First-principles data

compound	space group	case	functional	result
ZrTi5Fe6	Cmmm	57Fe Mössbauer spectrum	r²SCAN	⟨δ⟩ relative to α-Fe -0.25 mm/s
γ-germanium(II) selenide	-	-	r2SCAN+rVV10	4s orbital population per Ge atom (occupied states) 1.6; centroid of the occupied Ge 4s PDOS (E<sub>VBM</sub> = 0) -8.66 eV; 4p orbital population per Ge atom (occupied states) 2.2; 4p orbital population per Se atom (occupied states) 4.3; centroid of the occupied Se 4p PDOS (E<sub>VBM</sub> = 0) -4.23 eV
La<sub>4</sub>N<sub>3</sub>S	R-3m, #166	-	r²SCAN	ρλ along the worst axis 209 ×10⁻¹⁶ Ω m²
AlY<sub>2</sub>Si<sub>2</sub>	Immm, #71	-	r²SCAN	B<sub>0</sub> 92 GPa
Cu<sub>3</sub>YO<sub>4</sub>	Pm-3n, #223	-	r2SCAN+U	imaginary part of the dielectric constant due to interband transitions at 3 eV 3.0; imaginary part of the dielectric constant due to interband transitions at 5 eV 4.6
InZn<sub>2</sub>Sc<sub>2</sub>	Cmmm, #65	-	r²SCAN	volume-normalized absorption cross section of a small nanosphere in water (400–700 nm) 20 μm²/μm³; volume-normalized absorption cross section of a small nanosphere in water (700–1350 nm) 7.9 μm²/μm³
Pd<sub>2</sub>Co<sub>3</sub>La<sub>8</sub>	C2/m, #12	-	r²SCAN	4d orbital population per Pd atom (occupied states) 9.2; Pd 4d-band center vs. E<sub>F</sub> (occupied states) -3.66 eV
Sr2Pd5As2	P4/mmm	-	r²SCAN	calculated E<sub>g</sub> 0.00 eV
cyclopentadienylzirconium tribromide	P-1, #2	-	r2SCAN+rVV10	rigidity modulus 8.1 GPa; Young's modulus of elasticity 20.8 GPa; Poisson ratio 0.28; ρ<sub>calc</sub> 3.24 g/cm^3; bulk modulus (K) 15.1 GPa; universal anisotropy 1.9
AlNa<sub>2</sub>KO<sub>3</sub>	Pnma, #62	-	r²SCAN	magnitude of the Na quadrupole coupling constant 2.63 MHz; frequency of the uppermost Na NQR line 1.34 MHz; EFG V<sub>zz</sub> (Al) -2.34 ×10²¹ V/m²; Al-site field-gradient asymmetry parameter 0.15; magnitude of the Al quadrupole coupling constant 8.29 MHz; frequency of the uppermost Al NQR line 2.47 MHz
BiP2O6	Cmcm	-	r²SCAN	imaginary part of the dielectric constant due to interband transitions at 3 eV 0.16; imaginary part of the dielectric constant due to interband transitions at 5 eV 2.7
Pd<sub>6</sub>NiSb	C2/m, #12	-	r²SCAN	EFG V<sub>zz</sub> (Ni) -7.75 ×10²¹ V/m²; Ni-site field-gradient asymmetry parameter 0.07; magnitude of the Ni quadrupole coupling constant 30.4 MHz; frequency of the uppermost Ni NQR line 15.2 MHz; EFG V<sub>zz</sub> (Sb) -7.43 ×10²¹ V/m²; Sb-site field-gradient asymmetry parameter 0.05